When the (100) SrMg2O3 surface in Immm (film 5.0 angstroms in thickness) is calculated with rigid-ion Morse (force field), the specific surface energy is 1.37 J/m2.